Q: What does HSE06 ΔSCF give for a Hf atom (bonded to 6 O at 2.02 to 2.32 Å and 1 Hf at 3.73 Å; 2.1 Å from the defect's centre; 1.4 Å into the monoclinic HfO2 from the interface) at an O vacancy (charge 0; 1.8 Å into the monoclinic HfO2 from the interface) in a stack of m-HfO$_2$(001) on a-SiO$_2$ (remark: atoms' shifts narrowly missed their lab check; one small model of the interface; the frozen core made Hf's shifts 21% too large in test molecules)?
A: The core-level Hf 4f binding-energy shift (relative to the mean line inside the monoclinic HfO2 without the defect) is -0.38 eV.

Task: estimate the PBEsol ΔSCF on r²SCAN geometries result for a nearest-neighbor Sn$_{Hf}$–F$_{O}$ pair in monoclinic HfO$_2$ (charge -1, on the O site with 3 Hf at 2.04 to 2.14 Å, atom: Hf with 6 O at 2.04 to 2.22 Å and 1 F at 2.19 Å, 2.2 Å from the defect) (remark: such values missed their lab check, which had only other elements; the frozen core may make Hf's shifts 10 to 20% too large).
Answer: core-level Hf 4f binding-energy shift (relative to the perfect crystal) -0.08 eV